Calculated properties

mBEEF gives ZrIr$_{2}$Co in #123 a ΔH$_{f}$ of -0.56 eV atom⁻¹.

rVV10 gives Nb2SnS6 in C2/m a ΔH$_{f}$ of -0.90 eV atom⁻¹.

rev-vdW-DF2 gives TeAsI in #156 a ΔH$_{f}$ of -0.28 eV atom⁻¹.

DFT (LDA) predicts that Pb$_{2}$Sn$_{2}$Se$_{3}$Te in #38 (remark: doubtful: it includes the strain energy of another functional's geometry) has a ΔH$_{f}$ of -0.42 eV atom⁻¹.

DFT (r2SCAN) predicts that Ga$_{2}$AlP$_{2}$As in #139 has a ΔH$_{f}$ of -0.11 eV atom⁻¹.

DFT (r2SCAN) gives ScTi$_{2}$BiO$_{6}$ in #107 a ΔH$_{f}$ of -2.79 eV atom⁻¹.

mBEEF predicts that NbMoB$_{2}$ in #38 has a ΔH$_{f}$ of -0.61 eV atom⁻¹.

r2SCAN+rVV10 predicts that Ti$_{4}$Rh$_{4}$As$_{3}$P in #6 (remark: doubtful: it includes the strain energy of another functional's geometry) has a ΔH$_{f}$ of -1.05 eV atom⁻¹.